Bi2TlRbS4 in P2/m
functional: QSGW
E_g^dir (QSGW): 1.82 eV

PtLaSb in F-43m
functional: QSGW
E_g^dir (QSGW): 0.68 eV

ZnLi4O3 in I-4m2
functional: QSGW
E_g^dir (QSGW): 7.63 eV

famatinite-type Ga3InP4
functional: QSGW
E_g^dir (QSGW): 2.63 eV

ZnLiSb in F-43m
functional: QSGW
E_g^dir (QSGW): 1.92 eV

IrSBr in Pmmn
functional: QSGW
E_g^dir (QSGW): 1.34 eV